Calculated properties

ZrNb2C3 (space group P-3m1, trigonal) by isotropic Eliashberg theory in r²SCAN → Tc (isotropic Migdal–Eliashberg) 11.4 K